DFT results

* BiInTe3 (P21/m): DFT (PBEsol) average of the 6 shortest interatomic distances from the In site 3.090 Å
* In4IrLa2Pd (Amm2): DFT (PBEsol) B0 88 GPa
* ordered In0.75Ga0.25Se0.75S0.25 (Cm), +0.5% uniaxial strain along [001]: HISS computed minimum vertical band gap 1.677 eV
* MoS4Sn (I-4): B1WC (remark: doubtful) computed bandgap 0.6 eV
* As2B3InSb2 (Amm2), -3% biaxial strain in the (001) plane: DFT (r2SCAN) computed bandgap 0.0 eV
* BHg2LiSe4 (I-4), +1.5% biaxial strain in the (001) plane: hybrid DFT (HSE06) computed minimum vertical band gap 1.535 eV, total energy per atom referenced to zero strain 2.243 meV/atom, average of the two in-plane principal stresses (tension taken as positive) 1.023 GPa
* H6LaRh (R-3m): SevenNet-0 (machine-learned potential) (remark: without LO-TO splitting) ω_max(Γ) 1689 1/cm
* V2Al3 (C2/m), -2% uniaxial strain along [001]: DFT (PBEsol) frequency of the lowest Γ-point optical mode (negative values denote imaginary frequencies) 196.5 1/cm
* CaKSb (P63/mmc): PET-OMAD-S (machine-learned potential) volume 31 A^3/atom
* CuLa2PdZn4 (Amm2): vdW-DF-cx (remark: doubtful: it includes the strain energy of another functional's geometry) heat of formation -0.4 eV/atom
* La4Ga4O4Se3S5 (Pm): DFT (PBEsol) (remark: doubtful) hole conductivity effective mass (directional harmonic mean) 0.530 m0
* FeIr3Rh (Cm): PET-OMat-S (machine-learned potential) (remark: not the ground state) transverse acoustic velocity vT in polycrystalline form 3.218 km/s, Debye temperature (elastic) 440.7 K